First-principles data

[r2SCAN+rVV10] monoclinic KNH2SeO3 (P2_1/c, monoclinic): mean electron effective mass = 0.60 electron masses
[r2SCAN+rVV10] triclinic SnS (P-1, triclinic): mean electron effective mass = 0.22 electron masses [measured: SnS (orthorhombic, Pnma): electron mass = 0.45 m_e (density-of-states)]
[r2SCAN meta-GGA] monoclinic TlV5Se8 (Cm, monoclinic): mean electron effective mass = 2.60 electron masses
[r2SCAN+rVV10] rhombohedral Tl6SnBr8 (R-3, rhombohedral): mean electron effective mass = 0.83 electron masses
[r2SCAN meta-GGA] trigonal CaPt(PO4)2 (P-3, trigonal): mean electron effective mass = 7.80 electron masses
[r2SCAN+rVV10] orthorhombic BaAg2Se2 (Pnma, orthorhombic): mean electron effective mass = 0.21 electron masses
[r2SCAN+rVV10] Tl2Mg3Cl8 (C2/m): mean electron effective mass = 1.90 electron masses
[r2SCAN+rVV10] monoclinic CH3KO4S (P2_1/c, monoclinic): mean electron effective mass = 0.92 electron masses
[r2SCAN+rVV10] monoclinic C15H12O2 (P2_1, monoclinic): mean electron effective mass = 2.90 electron masses
[r2SCAN meta-GGA] LiHf(CO3)(PO4) (Pmn21): mean electron effective mass = 6.60 electron masses
[r2SCAN+rVV10] tetragonal Rb2ZrIBr5 (I4mm, tetragonal): mean electron effective mass = 1.70 electron masses
[r2SCAN meta-GGA] orthorhombic ZnO (Pbca, orthorhombic): mean electron effective mass = 0.22 electron masses [measured: ZnO (wurtzite, P63mc): electron mass = 0.28 m_e (isotropic)]
[r2SCAN meta-GGA] cubic TiFeIrGa (F-43m, cubic): mean electron effective mass = 1.80 electron masses
[r2SCAN+rVV10] orthorhombic Cs3Pb2I3Br4 (Immm, orthorhombic): mean electron effective mass = 0.23 electron masses
[r2SCAN meta-GGA] triclinic KMn5S8 (P-1, triclinic): mean electron effective mass = 1.20 electron masses
[r2SCAN+rVV10] alpha-NaFeO2-type KCeS2: mean electron effective mass = 2.90 electron masses
[r2SCAN+U] orthorhombic BaCo(SeO3)2 (Pnma, orthorhombic): mean electron effective mass = 3.20 electron masses
[r2SCAN+rVV10] CdC2O4·3H2O (P-1): mean electron effective mass = 8.50 electron masses
[r2SCAN meta-GGA] K2ZrRe2N6 (C2/m): mean electron effective mass = 0.56 electron masses
[r2SCAN meta-GGA] triclinic LiPbP3O9 (P-1, triclinic): mean electron effective mass = 1.30 electron masses
[r2SCAN meta-GGA] rhombohedral Ba2La2MgTi3O12 (R-3m, rhombohedral): mean electron effective mass = 1.30 electron masses
[r2SCAN meta-GGA] Rb3Mg2PaO6 (C2/m): mean electron effective mass = 12.00 electron masses
[r2SCAN meta-GGA] orthorhombic YScO3 (Imma, orthorhombic): mean electron effective mass = 0.81 electron masses
[r2SCAN+rVV10] InCl (Cmcm): mean electron effective mass = 0.38 electron masses